Simulation summary

HSE06 with spin–orbit coupling run on In0.125Al0.0625Ga0.8125As/In0.1875Ga0.8125As0.875Sb0.125, coherently strained to (001)-oriented InP finished: ΔEc (second layer relative to the first layer) = -0.066 eV, ΔEv (first layer relative to the second layer) = -0.077 eV, theoretical bandgap of the first layer = 0.720 eV, theoretical bandgap of the second layer = 0.577 eV
HSE06 with spin–orbit coupling run on In0.3125Ga0.6875P/GaAs on In0.3125Ga0.6875P(110) finished: ΔEc (second layer relative to the first layer) = -0.193 eV, ΔEv (first layer relative to the second layer) = -0.554 eV, theoretical bandgap of the first layer = 2.149 eV, theoretical bandgap of the second layer = 1.401 eV
HSE06 with spin–orbit coupling run on GaN/AlN on GaN(0001) finished: ΔEc (second layer relative to the first layer) = 1.364 eV, theoretical bandgap of the first layer = 3.223 eV, theoretical bandgap of the second layer = 5.080 eV; vs lab value: the interface of AlN with GaN: conduction band offset 1.45 eV (in size, (0001) face, AlN on GaN(0001), photoemission)
HSE06 with spin–orbit coupling run on MgSe0.9375Te0.0625/ZnSe0.3125Te0.6875 on MgSe0.9375Te0.0625(001) finished: ΔEc (second layer relative to the first layer) = -0.046 eV, ΔEv (first layer relative to the second layer) = -1.315 eV, theoretical bandgap of the first layer = 3.214 eV, theoretical bandgap of the second layer = 1.853 eV
HSE06 with spin–orbit coupling run on GaAs1−xSbx (x = 0.875)/InxGa1−xSb (x = 0.25), coherently strained to (001)-oriented GaSb finished: ΔEc (second layer relative to the first layer) = 0.056 eV, ΔEv (first layer relative to the second layer) = -0.094 eV, theoretical bandgap of the first layer = 0.438 eV, theoretical bandgap of the second layer = 0.400 eV
HSE06 with spin–orbit coupling run on Hg0.25Mg0.75Se0.8125Te0.1875/In0.0625Al0.6875Ga0.25Sb, coherently strained to (110)-oriented GaSb (remark: this method failed a lab check: barrier for electrons) finished: ΔEc (second layer relative to the first layer) = 0.810 eV
a dielectric-dependent hybrid with spin–orbit coupling run on β-(AlxGa1−x)2O3 (x = 0.125)/β-Ga2O3, coherently strained to (001)-oriented β-Al0.5Ga1.5O3 finished: ΔEc (second layer relative to the first layer) = -0.185 eV, theoretical bandgap of the first layer = 5.348 eV, theoretical bandgap of the second layer = 5.150 eV
HSE06 with spin–orbit coupling run on CdxMg1−xS (x = 0.5625)/MgS1−xSex (x = 0.1875), coherently strained to (001)-oriented Hg0.0625Zn0.9375Se finished: ΔEc (second layer relative to the first layer) = 0.842 eV, ΔEv (first layer relative to the second layer) = 0.283 eV, theoretical bandgap of the first layer = 2.980 eV, theoretical bandgap of the second layer = 4.105 eV
a dielectric-dependent hybrid with spin–orbit coupling run on BaxPb1−xSnO3 (x = 0.5)/LaInO3, coherently strained to (001)-oriented LaInO3 (remark: this method failed a lab check: barrier for electrons) finished: ΔEc (second layer relative to the first layer) = 1.932 eV
a dielectric-dependent hybrid with spin–orbit coupling run on β-(AlxGa1−x)2O3 (x = 0.625)/β-AlGaO3, coherently strained to (001)-oriented β-Al1.25In0.25Ga0.5O3 finished: ΔEc (second layer relative to the first layer) = -0.202 eV, theoretical bandgap of the first layer = 6.492 eV, theoretical bandgap of the second layer = 6.187 eV
HSE06 with spin–orbit coupling run on In0.5625Al0.4375As0.375Sb0.625/In0.875Al0.125As0.5Sb0.5, coherently strained to (001)-oriented GaSb finished: ΔEc (second layer relative to the first layer) = -0.461 eV, ΔEv (first layer relative to the second layer) = -0.092 eV, theoretical bandgap of the first layer = 0.865 eV, theoretical bandgap of the second layer = 0.312 eV
a dielectric-dependent hybrid with spin–orbit coupling run on CaSn0.25Ti0.75O3/KNbO3 on GdScO3(001) (remark: this method failed a lab check: barrier for electrons) finished: ΔEc (second layer relative to the first layer) = -0.963 eV
HSE06 with spin–orbit coupling run on Zn0.6875Cd0.3125Se/Hg0.3125Cd0.6875S on InP(001) finished: ΔEc (second layer relative to the first layer) = -0.699 eV, ΔEv (first layer relative to the second layer) = 0.350 eV, theoretical bandgap of the first layer = 1.822 eV, theoretical bandgap of the second layer = 1.474 eV
HSE06 with spin–orbit coupling run on AlxGa1−xN (x = 0.625)/InxAl1−xN (x = 0.1875), coherently strained to (0001)-oriented GaN finished: ΔEc (second layer relative to the first layer) = -0.422 eV, theoretical bandgap of the first layer = 4.310 eV
HSE06 with spin–orbit coupling run on Al0.875Ga0.125N/Al0.5625Ga0.4375N on AlN(0001) finished: ΔEc (second layer relative to the first layer) = -0.487 eV, theoretical bandgap of the first layer = 5.327 eV, theoretical bandgap of the second layer = 4.539 eV
HSE06 with spin–orbit coupling run on AlAs/InxGa1−xP (x = 0.75), coherently strained to (001)-oriented GaAs finished: ΔEc (second layer relative to the first layer) = -0.199 eV, ΔEv (first layer relative to the second layer) = -0.157 eV, theoretical bandgap of the first layer = 1.971 eV, theoretical bandgap of the second layer = 1.615 eV